DFT results

At the ωB97X-D3(BJ) level, the product complex of the gas-phase protolysis Ir(Me-amd)(CO)2 + N2H4 → Ir(NH2NH)(CO)2 + HMe-amd (singlet; HMe-amd: N,N'-dimethylacetamidine, Me-amd: N,N'-dimethylacetamidinate) shows an interatomic distance R(Ir-N) for the bond cleaved during the reaction of 2.12 Å, a bond order (Mayer) of the Ir–N bond broken on going from reactants to products of 0.43, an interatomic distance R(H-N) for the bond cleaved during the reaction of 1.93 Å, a bond order (Mayer) of the H–N bond broken on going from reactants to products of 0.10, a r(Ir–N) for the bond made in the reaction of 2.05 Å and an Ir-N Mayer bond order (bond formed by the reaction) of 0.72. At the ωB97X-D3(BJ) level, gaseous Ir(Me-amd)(CO)2⁻ (doublet, anion of: dicarbonyl(N,N'-dimethylacetamidinato)iridium) shows a distance from the iridium centre to a ligand nitrogen atom of 2.198 Å, a distance from the iridium centre to a ligand carbon atom of 1.833 Å, an angle between two Ir–C bonds of 96 degrees, a minimum C-Ir-N angle of 104 degrees, a largest angle subtended at Ir by C and N of 156 degrees and an angle between two Ir–N bonds of 60 degrees.